DFT results

Task: estimate the DFT (r2SCAN) result for Na3Ga3Sb4O12 (I-43d).
Answer: density 3.91 g/cm³, energy above competing phases 34 meV/atom and cohesive energy 4.29 eV/atom